Calculated properties

compound	symmetry	system	method	remark	result
AZTS	I$\bar{4}$2m	Zn monovacancy	r2SCAN with HSE06 band edges	further charges may be stable	(1−/2−) charge transition level above the VBM 0.92 eV; (1−/2−) charge transition level below the CBM 0.42 eV
hexagonal boron nitride	-	C substitutional on N	r2SCAN+rVV10 with HSE06 band edges	further charges may be stable	(0/1−) charge transition level above the VBM 2.54 eV; (0/1−) charge transition level below the CBM 2.98 eV
m-zirconium(IV) oxide	-	Ag substitutional on Zr	HSE06 hybrid DFT	-	(2−/3−) charge transition level above the VBM 2.83 eV; (2−/3−) charge transition level below the CBM 2.43 eV
indium gallium zinc oxide	P2/m	In monovacancy neighboring a Hf substitutional on In, an ordered alloy	r2SCAN meta-GGA	Hf_In–v_In can rearrange into a lower defect	(1−/2−) charge transition level above the VBM 0.45 eV
ScAlCO	P6$_3$mc	N substitutional on O	HSE06 hybrid DFT	-	(0/1−) charge transition level above the VBM 0.04 eV; (0/1−) charge transition level below the CBM 2.14 eV
rhombohedral BCl2KO3Zn2	R32, no. 155	vacancy on the Zn sublattice (VZn)	r2SCAN with HSE06 band edges	further charges may be stable	(1−/2−) charge transition level above the VBM 2.69 eV; (1−/2−) charge transition level below the CBM 2.90 eV
samarium(III) iodate	P2$_1$/c	Mg substitutional on Sm	DD-RSH-CAM	4f levels left out	(3+/1+) charge transition level above the VBM 1.72 eV; (3+/1+) charge transition level below the CBM 4.74 eV; (1+/1−) charge transition level above the VBM 2.01 eV; (1+/1−) charge transition level below the CBM 4.45 eV
zinc-blende InAs	F-43m	Sn on In's site	HSE06 hybrid DFT	further charges may be stable	(1+/0) charge transition level above the VBM 0.43 eV; (1+/0) charge transition level below the CBM 0.00 eV